Computed values

| Compound | Space group | Functional | Optical absorption edge at 1 μm⁻¹ (direct transitions only) [eV] | Calculated excess of the optical onset over the energy gap [eV] | Optical absorption edge at 10 μm⁻¹ (direct transitions only) [eV] | α at 589 nm (direct transitions only) [per μm] | Maximum theoretical PV efficiency for a 0.5-micrometer-thick absorber (direct absorption only) [%] |
|---|---|---|---|---|---|---|---|
| C6H7ClINO4 | P-1, #2 | r2SCAN+rVV10 shifted to the HSE06 gap | 4.70 | 0.11 | 4.76 | 0.00 | 0.0 |
| LaMgB3O7 | Cmme, #67 | r2SCAN shifted to the HSE06 gap | 6.13 | 0.03 | 6.88 | 0.00 | 0.0 |
| C6H12ClNO2 | P2_1, #4 | r2SCAN+rVV10 shifted to the HSE06 gap | 6.72 | 0.12 | 7.97 | 0.00 | 0.0 |
| LiBrO4·H2O | C2/c, #15 | r2SCAN shifted to the HSE06 gap | 6.11 | 0.45 | 6.49 | 0.00 | 0.0 |